First-principles data

crystal & symmetry & method & result \\
\hline
tetragonal CuGaLaNiSn & P4/nmm & r2SCAN meta-GGA & Ni quadrupolar coupling constant C_Q (absolute value) 5.48 MHz; highest Ni NQR frequency 2.74 MHz; electric field gradient (EFG) V_zz at copper nuclei -1.22 ×10²¹ V/m²; η of the EFG at Cu 0.00; Cu quadrupolar coupling constant C_Q (absolute value) 6.50 MHz; highest Cu NQR frequency 3.25 MHz \\
monoclinic Ba3Br2O2 & C2/m & r2SCAN+rVV10 & Br quadrupolar coupling constant C_Q (absolute value) 10.7 MHz; highest Br NQR frequency 6.11 MHz \\
rhombohedral Ga2I6Zr & R-3 & r2SCAN+rVV10 & Zr quadrupolar coupling constant C_Q (absolute value) 1.54 MHz; highest Zr NQR frequency 0.461 MHz; electric field gradient (EFG) V_zz at iodine nuclei 9.43 ×10²¹ V/m²; η of the EFG at I 0.13; I quadrupolar coupling constant C_Q (absolute value) 157 MHz; highest I NQR frequency 46.9 MHz \\
orthorhombic AsHoS & Pnma & r2SCAN meta-GGA & S quadrupolar coupling constant C_Q (absolute value) 4.37 MHz; highest S NQR frequency 2.19 MHz \\
AlCr2VO6 & R3 & r2SCAN+U & V quadrupolar coupling constant C_Q (absolute value) 10.3 MHz; highest V NQR frequency 2.20 MHz \\
LiPrHf2N4 & Cmcm & r2SCAN meta-GGA & Hf quadrupolar coupling constant C_Q (absolute value) 824 MHz; highest Hf NQR frequency 164 MHz \\
orthorhombic CuSe3SrTm & Cmcm & r2SCAN meta-GGA & Cu quadrupolar coupling constant C_Q (absolute value) 5.61 MHz; highest Cu NQR frequency 3.00 MHz \\
orthorhombic Mg2Pd8Sb & Immm & r2SCAN meta-GGA & Sb quadrupolar coupling constant C_Q (absolute value) 159 MHz; highest Sb NQR frequency 45.6 MHz \\